DFT results

NiAl₈ in I4/mmm, tetragonal was studied in r2SCAN, where its minimum Al–Al interatomic distance equals 2.66 Å and its shortest Ni–Al bond length equals 2.70 Å.